DFT results

| compound | case | theory | remark | electronic adsorption energy ΔE_ads, exothermic negative [eV] |
|---|---|---|---|---|
| Cl2 on the (0001) face of low-quartz SiO2 bearing 9.7 geminal silanol groups per nm² | 0.70 intact molecules per nm² | r2SCAN+rVV10 | this method missed its lab check | -0.28 |